Computed values

Within HISS, the (010) face of Zr$_2$Ta$_2$MoC$_5$ (#44) (4.5 Å thick film) is found to have a calculated band gap of 0.00 eV.

V$_3$Cr$_4$W (#229) was studied in DFT-PBEsol, where its calculated band gap equals 0.00 eV.

An atomically thin sheet of Cu$_2$TeCl$_6$ (#148) (number of layers: 1) was studied in r²SCAN+D3(BJ), where its calculated band gap equals 1.72 eV.

The (111) surface of Ba2MgH6 (Fm-3m) (13.8 Å film) was studied in DFT-r2SCAN, where its calculated band gap equals 3.22 eV.

Within DFT-r2SCAN, the (110) face of CaY$_2$Cu (#123) (4.9 Å thick film) is found to have a calculated band gap of 0.00 eV.

Within r²SCAN+D4, an atomically thin sheet of trigonal CeH2P2O6 (P-3m1, no. 164) (2 ML) is found to have a calculated band gap of 1.70 eV.

Within DFT-PBEsol, the (10-10) face of Y$_2$IrGa$_3$ (#194) (4.7 Å thick film) is found to have a calculated band gap of 0.00 eV.

Within DFT-HSE06, Y$_2$Mn$_2$ReNiSi$_4$ (#82) is found to have a calculated band gap of 0.00 eV.

Fr$_2$Zn$_2$Te$_3$ (#12) was studied in r²SCAN+D3(BJ), where its calculated band gap equals 0.84 eV.

The (11-20) face of Ru$_3$Ni (#187) (8.0 Å thick film) was studied in HISS, where its calculated band gap equals 0.00 eV.

Within DFT-HSE06, the (010) face of V$_3$W$_3$Mo$_2$ (#71) (8.7 Å thick film) is found to have a calculated band gap of 0.00 eV.

Within DFT-PBEsol, Ba2Al (C2/m) is found to have a calculated band gap of 0.00 eV.